DFT results

DFT-r2SCAN gives tetragonal Y2RuAg (space group P4/mmm) a field gradient Vzz (Ag) of -2.07 ×10²¹ V/m² and a field gradient's asymmetry (Ag) of 0.00.